Calculations on Hf2YRbO6 [P-31m] with HSE06 yield a theoretical bandgap of 6.2 eV.
With r2SCAN, we obtain for ScY2O4 [Cmc2_1] a net magnetization of 0.0 Bohr magnetons per atom.
Calculations on Hf15N16 [P-3m1] with r2SCAN+rVV10 yield a modulus of rigidity of 182 GPa and a modulus of elasticity in tension of 444 GPa.
Calculations on Pd2Ta3Hg6S6 [P321] with r2SCAN yield a net magnetization of 0.0 Bohr magnetons per atom.